First-principles data

PBEsol predicts that Ni3P in Pm-3m has a frequency of the lowest Γ-point optical mode (negative values denote imaginary frequencies) of 139.7 1/cm.